r2SCANh run on K₃LiMo₆Se₈ [P1̄] finished: computed direct band gap = 1.58 eV, computed band gap including spin-orbit coupling = 1.45 eV, crystal density = 5.29 g cm⁻³, energy relative to the most stable decomposition products = 35 meV per atom
DFT (r2SCAN) run on C₅Hf₄W [P6₃/mmc], (101̄0) surface finished: surface energy γ = 3.4 J/m2
DD-RSH-CAM with spin-orbit coupling run on Mg₃Se₅Sr₂ [C2/m] finished: computed bandgap = 3.5 eV
DFT (r2SCAN) run on BGaSc [P3̄m1] finished: computed bandgap = 0.0 eV
DFT (r2SCAN) run on Fe₃Si₂V₃ [R3̄m] finished: largest atom-resolved magnetic moment = 2.03 μ_B, spontaneous magnetization = 0.00 T, absolute DOS spin polarization at EF = 0.00 %, E(lowest non-FM order) − E(FM) = -17 meV per magnetic atom
hybrid DFT (HSE06) run on AlBaFO₄Si [P2₁/c] finished: computed direct band gap = 6.43 eV
r2SCAN+rVV10 run on Ac₃GeKTe₃ [R3m] finished: volume per atom = 39 A^3/atom
r2SCAN+rVV10 run on B₂O₆S [I4̄2m] finished: crystal density = 2.30 g cm⁻³, energy relative to the most stable decomposition products = 64 meV per atom, atomization energy per atom = 5.58 eV/atom
DFT (r2SCAN) run on CuGaTe₄Zn₂ [Pc] finished: computed bandgap = 1.0 eV
DFT (r2SCAN) run on Ca14Ac7P6NI28 [P3] finished: bulk modulus K = 12 GPa
DFT (r2SCAN) run on Ba6IrGa2 [P-62m] finished: largest atom-resolved magnetic moment = 0.24 μ_B, spontaneous magnetization = 0.00 T, absolute DOS spin polarization at EF = 0.00 %, E(lowest non-FM order) − E(FM) = -4 meV per magnetic atom
DFT (r2SCAN) run on CaNa₂O₄ [P2₁/c] finished: depth of the in-gap state of the self-trapped hole = 2.77 eV, energy gain upon hole self-trapping = 1.25 eV